Simulation summary

- ScRu2RhGa4 in R-3m, #166: DFT-r2SCAN zz component of the Sc electric-field-gradient tensor in its principal axis system -0.26 ×10²¹ V/m², Sc-site field-gradient asymmetry parameter 0.00, Sc quadrupolar coupling magnitude 1.39 MHz, highest-frequency Sc NQR line 0.298 MHz, zz component of the Rh electric-field-gradient tensor in its principal axis system 0.27 ×10²¹ V/m², Rh-site field-gradient asymmetry parameter 0.00